| crystal | system | method | remark | surface stress fxx (x along the 5.08 Å cell edge, tensile > 0) [N/m] | surface stress f⊥ (perpendicular to the 5.08 Å cell edge, positive for tension) [N/m] | absolute in-plane shear surface stress parallel to the 5.08 Å cell edge [N/m] |
|---|---|---|---|---|---|---|
| free-standing ZrO₂ slab (parent phase: tetragonal P42/nmc, orientation: (001), cation layers: 6) | hkl for a 3.6 × 3.6 × 5.2 Å cell, surface substitution of 1 × (2 N for 3 O) per 26 Å² cell per side | r²SCAN+rVV10 | not checked against measurements; it may have no barrier to the lower form; only metastable | -7.55 | -7.31 | 4.13 |